Computed values

formula	symmetry	system	method	shortest interatomic distance from F in the bulk crystal (charge state +1) [angstrom]	net charge on the fluorine atom from Löwdin population analysis, for the bulk defect with total charge +1 [e]
silicon carbide	P6₃mc, hexagonal	F substituting for C at the 90° C-core basal Shockley partial, 4H polytype, Burgers vector 1/3⟨1-100⟩, line along ⟨11-20⟩, glide plane (0001), core structure: glide set, with the single-period reconstruction, one defect per 12.3 Å of line	r²SCAN	1.79	-0.42